Calculated properties

Q: What does HISS give for an H atom in an interstitial position near the boundary between orthorhombic HfO₂(100) and amorphous SiO₂ (6.4 Å into the amorphous SiO2 from interface 1, bonded to 1 O at charge +1, bonded to 1 Si at charge -1) (remark: one site in one model; a metastable level in HSE06; the H stays a proton, with its electrons on the stack's own atoms; the same calculation in HSE06 missed its lab check)?
A: The thermodynamic transition level (+1/0) with respect to the valence band maximum of orthorhombic HfO₂ is 5.44 eV.

Q: What does TASK give for an O-vacancy defect near the HfO₂(100) (orthorhombic)/Al₂O₃ (amorphous) interface (0.1 Å into the orthorhombic HfO2 from interface 2, at a site bonded to 1 Al + 2 Hf) (remark: one site in one model; includes a wider rearrangement of the stack; the same calculation in HSE06 missed its lab check)?
A: The thermodynamic transition level (0/-2) with respect to the valence band maximum of orthorhombic HfO₂ is 5.22 eV.